Task: estimate the r2SCAN+rVV10 result for MgGeSb₂ (#122).
Answer: computed derivative of the smallest direct gap with respect to ln V -5.13 eV and incompressibility K 46.3 GPa